{"formula": "Hf-Pt compound Hf3Pt", "sg": "Pm-3n, no. 223", "xc": "DFT-PBEsol", "V/N [A^3/atom]": 18.9}
{"formula": "Mo3Te4", "sg": "R-3", "xc": "DFT-PBEsol", "VRH shear modulus G [GPa]": 16.95, "Young's modulus (Voigt–Reuss–Hill average) [GPa]": 44.93, "C11 [GPa]": 71.33, "C12 [GPa]": 26.59, "C13 [GPa]": 33.60, "C33 [GPa]": 57.26}